Computed values

Q: What does r2SCAN+rVV10 give for C4H8CuF2N2O2 (P21/c) (remark: without LO-TO splitting)?
A: The top zone-centre optical mode is 3320 1/cm.

Q: What does r2SCAN+rVV10 give for AlKH₄P₄O₁₄ (P1̄) (remark: without LO-TO splitting)?
A: The top zone-centre optical mode is 2948 1/cm.

Task: estimate the DFT (r2SCAN) result for CeHf7O16 (P1) (remark: without LO-TO splitting).
Answer: top zone-centre optical mode 729 1/cm

Task: estimate the r2SCAN+rVV10 result for HfGeS4 (Cmc21) (remark: without LO-TO splitting).
Answer: top zone-centre optical mode 520 1/cm

Task: estimate the r2SCAN+rVV10 result for Cd₃Na₂Br₈ (C2/m) (remark: without LO-TO splitting).
Answer: top zone-centre optical mode 182 1/cm

Task: estimate the DFT (r2SCAN) result for CuNa₂SbS₃ (P2₁/c) (remark: without LO-TO splitting).
Answer: top zone-centre optical mode 357 1/cm

Q: What does r2SCAN+U give for AuNiAgF₆ (P3̄1c) (remark: without LO-TO splitting)?
A: The top zone-centre optical mode is 407 1/cm.

Q: What does r2SCAN+rVV10 give for Au2SnF8 (P-1) (remark: without LO-TO splitting)?
A: The top zone-centre optical mode is 650 1/cm.

Q: What does DFT (r2SCAN) give for Ga₈Rh₃Y₃ (Immm) (remark: without LO-TO splitting)?
A: The top zone-centre optical mode is 241 1/cm.

Q: What does r2SCAN+U give for MnZnMgO₄ (Imma) (remark: without LO-TO splitting)?
A: The top zone-centre optical mode is 694 1/cm.

Q: What does r2SCAN+rVV10 give for PbKPS₄ (Pnma) (remark: has imaginary modes; without LO-TO splitting)?
A: The top zone-centre optical mode is 573 1/cm.

Q: What does DFT (r2SCAN) give for Np₂SrF₁₂ (I4/mcm) (remark: without LO-TO splitting)?
A: The top zone-centre optical mode is 593 1/cm.

Q: What does r2SCAN+U give for ZnNi2O4 (I41/a) (remark: without LO-TO splitting)?
A: The top zone-centre optical mode is 668 1/cm.

Q: What does r2SCAN+rVV10 give for ordered Mg₀.₅Zn₀.₅Se (Pmc2₁) (remark: without LO-TO splitting)?
A: The top zone-centre optical mode is 299 1/cm.

Q: What does r2SCAN+rVV10 give for CuSrBaS₃ (Cmcm) (remark: has imaginary modes; without LO-TO splitting)?
A: The top zone-centre optical mode is 274 1/cm.

Q: What does DFT (r2SCAN) give for Pd5Al3 (Pbam) (remark: without LO-TO splitting)?
A: The top zone-centre optical mode is 339 1/cm.

Q: What does r2SCAN+rVV10 give for CsPrS2 (R-3m) (remark: without LO-TO splitting)?
A: The top zone-centre optical mode is 260 1/cm.

Task: estimate the DFT (r2SCAN) result for Cu₂SrF₆ (C2/m) (remark: without LO-TO splitting).
Answer: top zone-centre optical mode 495 1/cm

Task: estimate the DFT (r2SCAN) result for zinc tantalate (ZnTa₂O₆) (P321) (remark: without LO-TO splitting).
Answer: top zone-centre optical mode 887 1/cm

Q: What does DFT (r2SCAN) give for Sr2MnZrS5 (Cmc21) (remark: without LO-TO splitting)?
A: The top zone-centre optical mode is 358 1/cm.

Q: What does r2SCAN+rVV10 give for AgTmTe₂ (P3̄m1) (remark: without LO-TO splitting)?
A: The top zone-centre optical mode is 145 1/cm.

Q: What does DFT (r2SCAN) give for Ca2InAlS5 (Cmc21) (remark: without LO-TO splitting)?
A: The top zone-centre optical mode is 522 1/cm.

Task: estimate the r2SCAN+rVV10 result for InAgSiSe₄ (I4̄) (remark: without LO-TO splitting).
Answer: top zone-centre optical mode 425 1/cm

Q: What does r2SCAN+U give for ZnMnO₅P (C2/c) (remark: without LO-TO splitting)?
A: The top zone-centre optical mode is 1074 1/cm.

Q: What does DFT (r2SCAN) give for RuZrCaO₆ (P3̄1c) (remark: without LO-TO splitting)?
A: The top zone-centre optical mode is 691 1/cm.

Q: What does r2SCAN+rVV10 give for Ba2OSe (P4/nmm) (remark: without LO-TO splitting)?
A: The top zone-centre optical mode is 409 1/cm.

Q: What does r2SCAN+U give for CaTi3(BO3)4 (C2) (remark: has imaginary modes; without LO-TO splitting)?
A: The top zone-centre optical mode is 1308 1/cm.

Q: What does DFT (r2SCAN) give for PdSrTeO₆ (P312) (remark: without LO-TO splitting)?
A: The top zone-centre optical mode is 677 1/cm.

Q: What does DFT (r2SCAN) give for Ca₄GeN₄ (P1̄) (remark: without LO-TO splitting)?
A: The top zone-centre optical mode is 672 1/cm.

Q: What does DFT (r2SCAN) give for InAl2F9 (P321) (remark: without LO-TO splitting)?
A: The top zone-centre optical mode is 714 1/cm.

Task: estimate the r2SCAN+U+rVV10 result for vanadyl molybdate (VMoO₅) (P4/n) (remark: without LO-TO splitting).
Answer: top zone-centre optical mode 962 1/cm

Q: What does DFT (r2SCAN) give for marcasite-type osmium ditelluride (remark: without LO-TO splitting)?
A: The top zone-centre optical mode is 229 1/cm.